| formula | space group | case | method | remark | ∫(ρ↑ − ρ↓) dV over the atom's Voronoi cell [electrons] |
|---|---|---|---|---|---|
| diamond cubic Si | Fd-3m | S on Si's site next to a vacancy of Si, charge -1, spin 1/2, about Cs symmetry, nucleus: Si with 4 Si at 2.37 to 2.43 Å, 2.43 Å from the atom with the most spin, mean of 2 alike | DD-PBE0 on HSE06 geometries | sensitive to the k-mesh | 0.064 |
| alpha-quartz SiO2 | P3221 | C on Si's site, charge +1, spin 1/2, about C1 symmetry, nucleus: Si with 4 O at 1.61 to 1.62 Å, 4.18 Å from the atom with the most spin | PBEsol on HSE06 geometries | - | 0.000 |
| 4H-silicon carbide | - | O-B pair (O_{i}–B_{Si}), 4H polytype, charge 0, spin 1/2, on the hexagonal site of Si, about C1 symmetry, nucleus: Si with 4 C at 1.87 to 1.89 Å, 4.52 Å from the atom with the most spin | DD-PBE0 on HSE06 geometries | - | 0.009 |
| beta-silicon nitride | P63/m | Pt interstitial, charge +1, spin 1/2, about Ci symmetry, nucleus: Si with 4 N at 1.71 to 1.77 Å, 2.8 Å from the atom with the most spin, mean of 2 alike | r2SCAN on HSE06 geometries | - | -0.002 |
| m-hafnium oxide | - | W at the Hf position, charge -1, spin 3/2, about C1 symmetry, nucleus: Hf with 7 O at 2.02 to 2.26 Å, 3.35 Å from the atom with the most spin | PBEsol on HSE06 geometries | - | 0.025 |
| zinc-blende SiGe | - | vacancy-P pair (Va_{Si}–P_{Ge}), an ordered alloy, charge 0, spin 1/2, about Cs symmetry, nucleus: Si with 4 Ge at 2.39 to 2.43 Å, 5.91 Å from the atom with the most spin, mean of 2 alike | PBEsol on HSE06 geometries | - | 0.030 |